TM gives RuPt$_{8}$ (I4/mmm) a DOS near E$_{F}$ (about ±0.2 eV) of 1.773 states/eV per atom.